Within HSE06 hybrid DFT, the (100) surface of Ca2ZnO3 [Immm] (9.7 Å film) is found to have a surface energy of 1.41 J/m².
Pt3Ni2Au [P4/mmm] was studied in DFT-LDA, where its magnetic moment equals 0.33 μB per atom.
Within r²SCAN+D3(BJ)-ATM, Nb$_{11}$Mo [Cmmm] is found to have a calculated band gap of 0.00 eV.
The Rb$_\text{Ba}$ defect in cubic BaSi$_2$ (1 in 8) was studied in r2SCAN meta-GGA, where its substitution energy equals 1.54 eV.
Within DFT-LDA, CoPTe (010) [P2$_1$/c] (14.4 Å film) (remark: doubtful: it includes the strain energy of another functional's geometry) is found to have a surface energy of 1.35 J/m².
PdNiSb [F$\bar{4}$3m] was studied in r2SCAN meta-GGA, where its formation energy equals -0.22 eV per atom.
A 2D form of NbO$_2$I [Pnma] (1 layer) was studied in r²SCAN+D3(BJ), where its electron affinity equals 4.75 eV.
A sheet of InSbTe3 [Pnma] (1 layer) was studied in BEEF-vdW, where its hole mass (harmonic mean over directions) equals 0.360 m_e.
Within PET-OMat-S (machine-learned potential), the Cu$_\text{i}^{×}$ defect in VPt$_2$Se$_4$Te$_2$ [C2/m] (27-atom cell, from the pure elements) (remark: doubtful: it includes the strain energy of another functional's geometry) is found to have a formation energy of 0.63 eV.
Within r²SCAN-L, Ag substituting for Mg (site 3 of 3) in Mg5Zn3O8 [P2/m] (1 in 10) (remark: doubtful: it includes the strain energy of another functional's geometry) is found to have a substitution energy of 6.48 eV.
CsRbFeH$_4$ [I$\bar{4}$m2] was studied in r²SCAN+rVV10, where its density of states within about 0.4 eV of the Fermi level equals 0.628 states/eV per atom, its spin polarisation near the Fermi level equals -90.82 % and its largest spin moment on one atom equals 2.189 μB.
Within PBEsol+D3(BJ), a 2D form of MgB$_2$F$_8$ [C2/m] (1 layer) is found to have an electron affinity of 2.18 eV.
MgPb2SSe2 [Imm2] was studied in HSE06 hybrid DFT, where its formation energy equals -0.82 eV per atom.
La$_4$Zr$_3$TiSi$_4$ [I$\bar{4}$2m] was studied in SCAN+rVV10, where its calculated band gap equals 0.00 eV.
Within HSE12, the (10-10) surface of Li2IrSi3 [P63/mmc] (4.3 Å film) (remark: doubtful) is found to have a density of states within about 0.2 eV of the Fermi level of 0.171 states/eV per atom.
Within r2SCAN meta-GGA, the O$_\text{N}$ defect (site 7 of 7) in Y$_3$Sc$_4$N$_7$ [I4mm] (7.14% O) is found to have a lattice constant a of 3.311 Å, a lattice constant c of 32.78 Å, a mean distance from the doped site to its 6 nearest neighbours of 2.385 Å and a change in volume per atom of -0.522 %.
Within r2SCAN meta-GGA, a neutral O vacancy (3-fold site) in LiMnPO4 [Cmcm] (28-atom cell) (remark: not the ground state; doubtful: a label or description may not fit the structure that was computed) is found to have a mean outward shift of the defect site's first shell of neighbours of -0.167 Å.
Within MACE-MPA-0+D3(BJ) (machine-learned potential), InGaSe$_2$ [C2/m] is found to have a lowest optical phonon at the zone centre (negative if imaginary) of 18.84 cm⁻¹.
Within GGA-PBEsol, the Hf$_\text{Zr}^{×}$ defect (site 2 of 2) in Hf$_3$Zr$_2$TaN$_6$ [P3m1] (48-atom cell) is found to have a density of states within about 0.4 eV of the Fermi level of 0.277 states/eV per atom.
Nb$_3$VCr$_2$Co$_2$ [I4mm] was studied in r2SCAN meta-GGA (remark: doubtful: a missing or small moment may come from starting with too little spin, or none), where its density of states within about 0.4 eV of the Fermi level equals 0.964 states/eV per atom, its shear modulus (Hill average) equals 57.87 GPa, its Young's modulus (Hill average) equals 159.6 GPa and its energy of mixing from V2CrCo and Nb2CrCo in the P4/mmm structure equals 45.41 meV/atom.
Within GGA-PBEsol, CdHgZn$_2$Te$_4$ (010) [Cm] (6.6 Å film) is found to have an ionization energy of 5.33 eV.
A 2D form of FeNiSe$_4$ [C2/m] (2 layers) was studied in HSEsol, where its magnetic moment equals 0.31 μB per atom.
A sheet of WSSe [Pmma] (2 layers) was studied in rVV10, where its electron affinity equals 4.01 eV.
Within OFR2, the Na$_\text{Ti}$ defect (6-fold site) in TiO [P$\bar{6}$2m] (1 in 18) (remark: doubtful: it includes the strain energy of another functional's geometry) is found to have a substitution energy of 1.81 eV.
Within HSE06 hybrid DFT, RbCaCl$_3$ (100) [P4/mbm] (3.7 Å film) is found to have a mean distance to the nearest neighbour of 2.761 Å, a distance between the film's outermost nuclei of 2.351 Å and a shortest distance between two atoms of 2.586 Å.
A neutral C-on-S antisite (next to 3 Sc and 3 Y) in YSc3C2S2 [P3m1] (32-atom cell, from the pure elements) was studied in HSE06 hybrid DFT (remark: doubtful: it includes the strain energy of another functional's geometry), where its formation energy equals 7.09 eV.
Within HISS, D022 Pd$_3$In is found to have a density of states within about 0.4 eV of the Fermi level of 0.242 states/eV per atom.
Within HSE06 hybrid DFT, InGa$_4$PAs$_4$ (010) [Imm2] (6.0 Å film) is found to have a calculated smallest direct gap of 1.346 eV.
Within GGA-PBEsol, ZnMoN$_2$ [P6$_3$mc] is found to have a density of states within about 0.4 eV of the Fermi level of 0.054 states/eV per atom.
Within r2SCAN meta-GGA, the V$_\text{Mg}^{×}$ defect (site 2 of 3) in Mg$_5$Ta$_3$N$_8$ [R$\bar{3}$m] (32-atom cell) is found to have a density of states within about 0.4 eV of the Fermi level of 0.001 states/eV per atom.
Within HSE06+D3(BJ), In$_4$Ga$_4$SeTe$_7$ [Pm] is found to have a calculated widest gap near the Fermi level of 0.956 eV and a calculated gap between filled and empty levels of 0.956 eV.
Within PET-OMAD-S (machine-learned potential), the (110) surface of In3Ga2Te5 [I4/mmm] (12.1 Å film) is found to have a surface energy of 0.17 J/m².